Calculated properties

β-Ga2O3(010), hydroxylated, terminal OH 5.8 nm⁻², bridging OH 5.8 nm⁻², reaction O-ZnCl* + H2O → O-Zn(OH)* + HCl (co-reactant's ligand exchange; following O-H* + ZnCl2 → O-ZnCl* + HCl; the grafted Zn is bonded to one O and two OH of the surface), 1.37 nm² slab cell; r2SCAN+rVV10 (remark: the reference surface relaxed to a lower form); Bader charge of the reacting Zn atom at the transition state 1.36 e; Bader charge of the reacting Cl atom at the transition state -0.58 e; Bader charge of the reacting O atom at the transition state -1.19 e; Bader charge of the reacting H atom at the transition state 0.48 e
clean wurtzite ZnO(10-10) surface, ligand transfer O* + TaF5 → O-TaF4* + F*, which hands F to a top Zn atom (originally bonded to 3 O), lateral cell area of 1.34 nm²; r2SCAN+rVV10 (remark: the saddle may be that of another motion); Bader charge of the reacting Zn atom at the transition state 1.33 e; Bader charge of the reacting O atom at the transition state -1.31 e; Bader charge of the reacting Ta atom at the transition state 3.19 e; Bader charge of the reacting F atom at the transition state -0.76 e